Compound  Space group  System  Functional  Remark  Result
[Ce(SO3)(H2O)7]+ (solvent: water)  -  capped square antiprismatic, doublet, ligand bound by 2 O; ligand, in any protonation state: sulfite  ωB97M-V/SMD//B3LYP-D4 with no outer waters  -  intrinsic atomic orbital charge on Ce 1.38 e; intrinsic atomic orbital charge on the SO3 ligand -1.33 e; mean intrinsic atomic orbital charge per water ligand 0.14 e; intrinsic atomic orbital charge on the most positive H 0.427 e; spin population on Ce 1.01
bare Al(111) surface  -  ordered monolayer of the amine C6H7N (R-NH2 → RNH2*, R = phenyl), 4.15 molecules per nm², 2 per cell  BEEF-vdW on rev-vdW-DF2 geometries  not checked against measurements; a thicker slab binds a little more weakly; not every molecule is bonded to the surface  reaction energy per molecule (from the uncoated surface and the gas, negative if favourable) -0.60 eV
a-In-Zn-O (cation ratio In:Zn = 2:1)  -  O atom (neighbours Zn at 2.09 Å (which has 4 O), In at 2.10 Å (3 O), In at 2.17 Å (6 O), In at 2.27 Å (6 O); 3.16 Å from the defect) at an O vacancy holding one H (charge 0; as H on metal; the missing O was bonded to 3 In; nearest metals In at 1.8 Å, In at 2.3 Å, In at 2.3 Å, Zn at 3.1 Å and In at 3.5 Å)  r2SCAN meta-GGA  a learned potential made the glass; it may ionize in a larger cell; this form is never the stable one in HSE06  net s spin on the atom (in its PAW sphere) 0.003 electrons; net p spin on the atom (in its PAW sphere) 0.041 electrons
zircon (ZrSiO4)  -  H–H complex (H_i–H_i), charge +1, spin 1/2, about C1 symmetry, nucleus: O with 1 Si at 1.61 Å and 2 Zr at 2.16 to 2.21 Å, 2.16 Å from the atom with the most spin  r2SCAN on HSE06 geometries  this charge is never the stable one; the sign means little, as η is near 1  quadrupole coupling eQVzz/h of ¹⁷O -2.59 MHz
Ga_Si near the a-SiO2/a-InGaZnO4 interface  -  1.9 Å into the amorphous SiO2 from interface 1, at a site bonded to 4 O  TASK  one site in one model; shallow levels aren't counted  stable charge with the Fermi level at the VBM of amorphous InGaZnO4 0.00 e; stable charge with the Fermi level at the CBM of amorphous InGaZnO4 -1 e
InGaZnO4  P2/m  W on In's site next to a vacancy of Zn, with its cations ordered, on the In site with 6 O neighbours at a mean 2.19 Å, net spin 0 μB at charge +1 and 1 μB at charge 0  r2SCAN + one-dimensional multiphonon theory with HSE06 coupling  one charge would lose its carrier to a band; other routes probably dominate; such values missed their lab check badly, and real capture can be far faster  direct multiphonon capture cross-section at 300 K (electron capture at charge +1) 2.8e-20 cm²; direct multiphonon capture cross-section at 300 K (hole capture at charge 0) 2e-21 cm²
fluorosilicate glass (SiOF) with 7 atomic percent fluorine (model composition Si36F8O68)  -  reaction Si-O + H2S → Si-SH + H-O of one molecule with one Si-O bond, at one 1.59 Å bond picked as typical, with the attacked Si bonded to 1 F and 3 O, and the leaving O to 2 Si at an angle of 153° to the bond, before the molecule comes  r2SCAN+rVV10  the glass is a bond-switching model  Bader charge of the attacked Si 3.28 e; Bader charge of the leaving O -1.64 e
a Ge dangling bond (backed by two Ge and one O) with added O near the interface of GeO2 on Ge(001)  -  0.8 Å into the Ge from interface 1  TASK  one site in one model; a metastable level in HSE06; a lower structure may be missing; the passivant also bonds to other atoms; includes a wider rearrangement of the stack; the same calculation in HSE06 missed its lab check  transition level above valence band of Ge (+1/0) 0.00 eV
Si DB backed by three C atoms near the 4H-SiC(1-100)/SiO2 interface  -  0.2 Å into the 4H-SiC from interface 1, total charge 0, reaction: Si• + HF → Si-F + H  r2SCAN+rVV10  one path at one site in one model; the released atom ends up bonded, not free; a higher saddle may be missing; the products have a lower arrangement; not checked against measurements  reverse barrier 0.85 eV
wurtzite GaN  P6_3mc  Os substitutional on Ga (OsGa), in its lowest form at each charge  HSE06 hybrid DFT  not checked against measurements  change in formation energy at a hydrostatic volume change of -1.5% (charge +2, Fermi level at the valence band top) 93 meV; change in formation energy at a hydrostatic volume change of +1.5% (charge +2, Fermi level at the valence band top) -90 meV; change in formation energy at -2% biaxial strain in the (001) plane (charge +2, Fermi level at the valence band top) 366 meV; change in formation energy at +2% biaxial strain in the (001) plane (charge +2, Fermi level at the valence band top) -86 meV; change in formation energy at -1% strain under uniaxial stress along [100] in the most favourable orientation (charge +2, Fermi level at the valence band top) 132 meV; change in formation energy at +1% strain under uniaxial stress along [100] in the most favourable orientation (charge +2, Fermi level at the valence band top) 5 meV
amorphous multicomponent oxide with In, Ga and Zn cations in a mole ratio of 5:1:6  -  O atom (bonded to 1 In and 3 Zn; 3.82 Å from the defect) at interstitial H (charge +1; as a hydroxyl; nearest metals Zn at 2.4 Å, In at 2.5 Å, In at 2.6 Å, In at 2.7 Å and In at 3.0 Å)  r2SCAN meta-GGA  not checked against measurements; a learned potential made the glass; the structure isn't a minimum in HSE06; without the cell's charged background, about 0.2 eV higher per unit of positive charge; with the core hole its sign may differ  initial-state O 1s binding-energy shift (relative to its element's mean in the defect-free film) 0.55 eV; initial-state O 1s binding-energy shift (relative to the same atom without the defect) 0.12 eV
anatase TiO2  I4_1/amd  Co substitutional on Ti (CoTi), charge -2, spin 3/2, about C2 symmetry, nucleus: Co with 6 O at 2.02 to 2.13 Å, part of the defect and with the most spin  r2SCAN on HSE06 geometries  not checked against measurements  quadrupole coupling eQVzz/h of ⁵⁹Co 90.3 MHz